DFT results

| compound | symmetry | case | theory | remark | result |
|---|---|---|---|---|---|
| hydroxyl-covered hexagonal La2O3(0001) bearing 10.0 OH groups per square nanometer | - | C atom (in C9H24N3Zr; bonded to 3 H and N; one of 3 alike) of the adsorbed product of the step O-H* + Zr(NEtMe)4 → O-Zr(NEtMe)3* + HNEtMe, coverage 0.83 per nm² | r²SCAN ΔSCF on r²SCAN+rVV10 geometries | its lab check passed, but had no case like this; one of several forms of this termination; the surface is metastable, as it has a lower form; the product may have lower forms; a little less sure, as it converged slowly | BE(C 1s) relative to E_vac of the surface prior to adsorption (single-line experimental calibration) 289.31 eV |
| (110) face of InAs with no preadsorbed species | - | etch step CH3Cl(g) → CH3 (on 1 As) + Cl (on 1 In) (CH3Cl breaking its C-Cl bond), 1.57 nm² cell | HSE06-D3(BJ)//r²SCAN+rVV10 | not checked against measurements | initial-state adsorption energy Ead (negative for binding) -0.58 eV; energy change on forming the product from the separated reactants -1.51 eV |
| surface reaction CCO* → C2* + O* over η2-CuAl(001) (Al/Cu termination, b < c < a setting) | - | - | harmonic transition-state theory on r²SCAN+rVV10//rev-vdW-DF2 | the same calculation in rev-vdW-DF2 missed its lab check on barriers; the surface itself rearranges | log10 of the forward rate constant in s⁻¹ at 200 °C 3.5; log10 of the forward rate constant in s⁻¹ at 300 °C 5.1; log10 of the forward rate constant in s⁻¹ at 400 °C 6.2; common logarithm of the rate constant of the back reaction in s⁻¹ per site, at 300 °C and unit coverages 1.0 |
| amorphous indium gallium zinc oxide with an atomic ratio of In:Ga:Zn = 1:4:1 | - | O atom (bonded to 3 Ga at 1.81 to 2.12 Å), defect-free, quenched sample 6 | r²SCAN with semicore states | such values missed their lab check; a learned potential made the glass | ¹⁷O quadrupole coupling constant (C_Q) 5.06 MHz |
| H interstitial in amorphous In-W-Zn-O (In:W:Zn = 3:1:2) | - | mean over sites, Fermi level at the conduction band minimum, against ½H2 | HSE06 (relaxed in HSE06) | a learned potential made the glass; not checked against measurements; single trapped electrons weren't searched, and may be lower in hybrids | formation energy in charge state +1 -0.34 eV; formation energy in charge state -1 -0.34 eV; formation energy E_f of the -1 charge state (-1 state restricted to the hydride) 0.29 eV |
| cubic ordered AlSb0.125As0.875 | F-43m | titanium interstitial, an ordered alloy | DD-RSH-CAM | a lower state may be missing; this method missed its lab check on levels | zero-phonon line for electron capture in charge state +2 1.00 eV; reorganization energy for electron capture by the q = +2 defect 0.14 eV; average phonon energy ⟨ħω⟩ for electron trapping at a defect of charge +2 41 meV; Huang–Rhys factor (lower bound) for electron capture in the +2 charge state 3.4; classical ΔEb for nonradiative electron capture at charge +2 1.37 eV; emission maximum assuming radiative electron capture by a center of charge +2 0.87 eV |
| reaction Ir(CH2CHCH2)(CH2CCH2)* → Ir(CH2CHCH2)* + CH2CCH2* on Si-terminated IrSi(011) (axes b < a < c) precovered with 15.3 Si per nm² | - | 1.57 nm² cell | r²SCAN+rVV10//rev-vdW-DF2 | this method puts whole depositions too far uphill; the surface itself rearranges; an adsorbed state may be short-lived; the layer is metastable | reaction energy at infinite separation of the adsorbed species -1.95 eV |
| the second transition state in the aqueous cleavage of the Ti-O bond of Ti(OH)3-OTi(OH)3 (a cluster model of TiO2) by Cl⁻ | - | 3 further explicit waters, etchant at 1 mol/L, a path on which the metal first binds the new group; at this point: Ti-O breaks | ωB97M-V/SMD//B3LYP-D4 | - | Ti(central)–O(leaving) Wiberg index 0.03 |
| clean Si0.5Ge0.5(100)-p(2×2) with buckled dimers | - | C atom (bonded to H, 2 C and Ru; one of 5 alike) of intact adsorbed Ru(EtCp)2, coverage 0.82 per nm² | PBEsol ΔSCF on r²SCAN+rVV10 geometries | its lab check passed, but had no case like this; one random arrangement of the alloy; partly dissociated, with a bond stretched by over 18% | BE(C 1s) relative to E_vac of the surface prior to adsorption (single-line experimental calibration) 289.88 eV |
| α-Al2O3 | R-3c | defect pair of an oxygen vacancy defect and lanthanum on the aluminum site, net spin 1 μB at charge +1 and 0 μB at charge 0 | HSE06 | - | charge-state transition level (+1/0) referenced to the VBM 4.69 eV; charge-state transition level (+1/0) under the CBM 3.42 eV |
| 4H-SiC | - | defect pair of the carbon self-interstitial and sulfur on the carbon site, on the hexagonal site of C, net spin 1 μB at charge +1 and 0 μB at charge 0, in a metastable form at charge +1 | HSE06 | it has rearranged away from the named sites | mass-weighted displacement ΔQ between charge states +1 and 0 1.13 amu^½ Å; maximum atomic displacement between charge states +1 and 0 0.12 Å |
| amorphous In-Ga-Zn oxide (In:Ga:Zn = 2:3:1) | - | Zn atom (bonded to 4 O; 3.56 Å from the defect) at interstitial H (charge +1; as a hydroxyl; nearest metals Ga at 2.4 Å, In at 2.5 Å, Ga at 2.5 Å, Ga at 2.8 Å and Ga at 3.0 Å) | LAK on r²SCAN geometries | such values missed their lab check; a learned potential made the glass; includes a lasting rearrangement of the glass | ⁶⁷Zn C_Q 11.4 MHz |
| Ni2Al3 | P-3m1 | Cr migration by the vacancy mechanism, on Al's site, paired with a vacancy of Al, rich limits set by the pure elements or spontaneous vacancies, ignoring other compounds | r2SCAN | this method missed its lab check; an upper bound; diffusion in real samples may be far faster | activation energy of diffusion with equilibrium vacancies, Ni-rich 2.86 eV; activation energy of diffusion with equilibrium vacancies, Al-rich 3.93 eV |
| Si | - | defect pair of substitutional tin and substitutional gold, charge 0, spin 1/2, about Cs symmetry, nucleus: Sn with 3 Si at 2.54 to 2.55 Å and 1 Au at 2.67 Å, part of the defect, 3.83 Å from the atom with the most spin | HSE06 | the isotropic part lacks core polarization | isotropic ¹¹⁹Sn hyperfine coupling constant A_iso 66.0 MHz; anisotropic ¹¹⁹Sn hyperfine coupling constant b (A∥ = a + 2b) 11.7 MHz |
| amorphous In-Zn oxide (In:Zn = 5:1) | - | In atom (bonded to 6 O; 2.88 Å from the defect) at interstitial H (charge +1; as a hydroxyl; nearest metals In at 2.6 Å, In at 2.8 Å, In at 2.9 Å, In at 2.9 Å and In at 3.1 Å) | LAK on r²SCAN geometries | such values missed their lab check, which had only other elements; a learned potential made the glass | ¹¹⁵In NQCC (C_Q) 135 MHz |
| a single Ge adatom on monolayer MoSe2 | - | - | HSE06//r²SCAN+rVV10 | the same calculation in r2SCAN+rVV10 missed its lab check on barriers; functionals disagree on its spin | surface migration energy by the hopping mechanism, easiest direction 0.198 eV |